First-principles data

MoHfSi (#62) by PBEsol => V/N 16.2 Å^3/atom
orthorhombic PtSi(010) slab, film 9.1 angstroms in thickness by PW91 => electronic density of states near the Fermi level (within about 0.2 eV) 0.374 states/eV per atom